Simulation summary

clean Pt(111), surface Pt atom (bonded to H and 9 Pt, and to Ge of the adsorbate; 0.1 Å above the adsorbate-free surface's top heavy atom; one of 3 alike) beside reacted GeH4 (split into GeH (on Pt) and 3 × H (on Pt)), coverage 0.94 per nm² by PBEsol ΔSCF on r2SCAN+rVV10 geometries (remark: its lab check passed, but had no case like this; other products may be lower) => core-level Pt 4f7/2 binding energy (from the Fermi level, calibrated to one measured line) 71.47 eV, core-level Pt 4f7/2 binding-energy shift (relative to the substrate's own line) 0.40 eV